DFT results

| Formula | Space group | Case | Functional | Bader charge of the Gd atom in charge state 0 [e] |
|---|---|---|---|---|
| rhombohedral bismuth telluride | R3̄m, no. 166 | Gd atom occupying a Bi lattice site | r2SCAN+rVV10 | 1.75 |